Q: What does HSE06 give for a Si substitutional on Ga paired with the H interstitial (Si_Ga–Hᵢ) in cubic GaAs (charge +1, spin 1/2, about C3v symmetry, nucleus: H with 1 Si at 1.54 Å and 1 As at 1.86 Å, part of the defect, 1.86 Å from the atom with the most spin) (remark: this charge is never the stable one)?
A: The smallest-magnitude principal value of the ¹H hyperfine tensor is 1.48 MHz, the middle principal ¹H HFC value by magnitude is -63.8 MHz and the ¹H principal hyperfine coupling constant (largest in magnitude) is -63.8 MHz.